Simulation summary

We ran HSE06 on a copper dopant on a tin site (CuSn) (site 1 of 2) in CdSn3Te4 in P4/mmm (on 1 of 12 sublattice sites) (remark: doubtful: the cells may differ in a second way, such as a distortion that only some of them made, so their differences needn't come from the stated change) and found that its ΔE_sub is 0.35 eV. When a film, in (100) orientation, of Ba2SrS3 (around 11 Å thick, {110} surface in the parent cubic setting, substitutional Ra on the outermost Ba sites) is calculated with mBEEF, the CBM depth below vacuum is 1.64 eV.